Computed values

Formula & Symmetry & Method & Remark & Result \\
\hline
SrK$_2$Te & I4/mmm & r2SCAN+rVV10 & the magnetic order is undecided & maximum atomic magnetic moment μ$_{max}$ 0.02 μ_B; magnetisation μ$_{0M}$ 0.01 T; abs(P(E$_F$)) 15 % \\
Pt$_7$ScCa$_2$P$_3$ (001) & I$\bar{4}$m2 & r2SCAN meta-GGA & - & surface energy 1.30 J/m^2 \\
MgSe & P63/mmc & r2SCAN+rVV10 & - & shear modulus of elasticity 17.8 GPa; elastic modulus (E) 48.3 GPa \\
Zn2SiS4 & I-4 & r2SCAN+rVV10 & - & bulk modulus B 56 GPa \\